DFT results

compound	space group	method	result
CdGa2Te2Se2	C2, #5	r2SCAN+rVV10	energy above hull 12 meV/atom; cohesive energy 3.12 eV/atom; density 5.48 g/cm³; formation energy with spin-orbit coupling -0.572 eV/atom
Sr2Pd3CuAs4	P-4m2, #115	DFT-r2SCAN	permittivity at 633 nm (ε1) -6.1; permittivity at 633 nm (ε2) 7.4
BaCoP	Cmce, #64	DFT-r2SCAN	states at the Fermi level 0.34 per eV per atom
KTlCdBr4	P21/m, #11	r2SCAN+rVV10	theoretical least direct gap with spin-orbit coupling 3.69 eV
EuSbF8	P21/m, #11	DFT-HSE06	theoretical band gap 4.6 eV
Y2MgNi2	Cmmm, #65	DFT-r2SCAN	permittivity at 633 nm (ε1) -5.1; permittivity at 633 nm (ε2) 16
ZnAl	P4/nmm, #129	DFT-r2SCAN	absorption of a small sphere in water (400 to 700 nm) 4.6 μm²/μm³; absorption of a small sphere in water (700 to 1350 nm) 0.83 μm²/μm³
TlHI2	P21/c	r2SCAN+rVV10	field gradient Vzz (Tl) 6.82 ×10²¹ V/m²; field gradient's asymmetry (Tl) 1; field gradient Vzz (H) 0.83 ×10²¹ V/m²; field gradient's asymmetry (H) 0.06; quadrupole coupling size (H) 0.057 MHz; highest NQR line (H) 0.044 MHz